- NbBi (I41md), (001) plane strained biaxially by -1.6%: PET-MAD-S 1.6 (machine-learned potential) E(ε) − E(0) 8.588 meV per atom, average in-plane stress (σxx + σyy)/2 (tensile > 0) -3.674 GPa
- Zr3Mo2AlN6 (P3m1), -3% uniaxial strain along [0001]: DFT (PBEsol) (remark: doubtful) E(ε) − E(0) 17.27 meV per atom